DFT results

RPBE with the computational hydrogen electrode predicts that the Rh(111) surface under +2% strain has an overpotential of oxygen reduction of 1.17 V and an overpotential of hydrogen evolution of 0.27 V.

RPBE with the computational hydrogen electrode gives the Pd3Au overlayer on Rh(111) an overpotential of oxygen reduction of 0.465 V and an overpotential of hydrogen evolution of 0.02 V.

RPBE with the computational hydrogen electrode gives the Rh overlayer on Ir(111) an overpotential of oxygen reduction of 1.13 V.

RPBE with the computational hydrogen electrode predicts that the Pt(111) surface under −2% strain has an overpotential of oxygen reduction of 0.470 V.